Within DFT (PBEsol), FePtPdNi (Pmmm) (+2% uniaxial strain along [010], other dimensions held) is found to have a mean NN distance of 2.631 Å, a shortest center-to-vertex distance in the Pt coordination polyhedron of 2.631 Å and a d_max from Pt to its first coordination shell of 2.716 Å.
Ge3C (P3m1) was studied in DFT-LDA, where its frequency of the lowest Γ-point optical mode (negative values denote imaginary frequencies) equals 54.59 cm^-1.